First-principles data

formula	space group	case	theory	remark	result
dissociation of adsorbed SiFI3 into adsorbed SiI3 and F on Si/Ti-terminated C54 TiSi2(131) (a < b < c setting)	-	-	harmonic transition-state theory on rev-vdW-DF2	this method missed its lab check on barriers; the path may rise further; it probably has a faster way to split; only an estimate, as no saddle converged	lg(k_rev/s⁻¹) at 300 °C, site-normalised, unit coverages -2.8; log10 of the reaction probability per gas-surface collision at 300 °C 0.0
amorphous In-Zn oxide (In:Zn = 5:1)	-	O atom (of a hydroxyl; neighbours Zn at 2.02 Å (which has 4 O), In at 2.19 Å (5 O), In at 2.35 Å (6 O); H at 0.988 Å; 0.99 Å from the defect) at two interstitial H from a split H2 (charge 0; as one H on metal and a hydroxyl; the metals nearest to either H are In at 1.8 Å, Zn at 2.3 Å, In at 2.6 Å, In at 2.8 Å and In at 3.2 Å)	HSE06 on r2SCAN geometries	such values missed their lab check; a learned potential made the glass	electric quadrupole coupling constant C_Q of the O-17 nucleus -4.31 MHz; quadrupolar asymmetry 0.49
wurtzite gallium nitride	P63mc	interstitial Au (Au_i), charge 0, spin 1/2, about C1 symmetry, nucleus: Ga with 2 N at 1.90 to 1.91 Å, 1 Au at 2.29 Å and 3 Ga at 2.50 to 2.72 Å, part of the defect and with the most spin	PBEsol on HSE06 geometries	-	nuclear quadrupole coupling constant (NQCC) of gallium-69 -41.5 MHz; atomic spin population (Voronoi partitioning) 0.333 electrons
4H-silicon carbide	-	Mg-Sc pair (Mg_Si–Sc_Si), 4H polytype, charge +1, spin 2, on the hexagonal site of Si and the quasi-cubic site of Si, about Cs symmetry, nucleus: C with 2 Si at 1.82 Å, 1 Mg at 2.09 Å and 1 Sc at 2.16 Å, 3.3 Å from the atom with the most spin	HSE06	the ground state is unsure	smallest-magnitude principal component of the carbon-13 HFC tensor -3.17 MHz; ¹³C hyperfine tensor eigenvalue with the second-largest absolute value -4.98 MHz; largest-magnitude principal component of the carbon-13 HFC tensor 32.4 MHz; core contribution to A_iso(¹³C) -15.0 MHz
YAG (YAG)	-	Pb-on-Al substitution (Pb_Al), on the 16a site with 6 O neighbours at a mean 1.92 Å	G0W0@r2SCAN + r2SCAN relaxation energies	spin-orbit coupling matters here, and is left out; the host's gap may be too narrow; not converged with the cell's size; not checked against measurements	(1+/1−) transition level above the valence band 4.13 eV
F-decorated •Si≡Si_3 center in the near-interface region of a HfSiO4/Si(001) stack	-	0.7 Å into the Si from interface 1, the upper (001) face of Si against HfSiO4	r2SCAN	one site in one model; the site was built around H, so may be tight; a lower structure may be missing; not checked against measurements	binding energy with respect to atomic F (positive = exothermic binding), q = 0 → 0 5.60 eV; F binding energy with respect to the isolated atom, Fermi energy at the valence-band edge of Si (positive if binding is favourable) 5.60 eV; F binding energy with respect to the isolated atom, Fermi energy at the centre of the Si band gap (positive if binding is favourable) 5.60 eV; binding energy E_b with respect to a free F atom (E_F at the Si CBM, E_b > 0 if bound) 5.52 eV
monoclinic hafnium oxide	-	As-on-Hf substitution (As_Hf), charge +1	HSE06	-	d(As–O) for the 7th nearest O atom 2.91 angstrom; As–O stretching force constant for the 7th nearest O atom -1.7 eV/Å²
cubic magnesium oxide (MgO)	Fm-3m	Al-Sc pair (Al_Mg–Sc_Mg), charge +1, spin 1/2, about C2v symmetry, nucleus: O with 1 Al at 1.96 Å and 5 Mg at 2.10 to 2.23 Å, 4.62 Å from the atom with the most spin, mean of 2 alike	HSE06	-	¹⁷O HFC principal value A_ii (lowest in magnitude) -5.97 MHz; intermediate-magnitude principal value of the ¹⁷O hyperfine tensor -5.98 MHz; largest-magnitude principal value of the ¹⁷O hyperfine tensor -6.70 MHz; core contribution to the ¹⁷O Fermi contact term -0.02 MHz